Simulation summary

[r2SCAN+rVV10] Nb5Te4 (space group I4/m): formation energy per atom = -0.5 eV/atom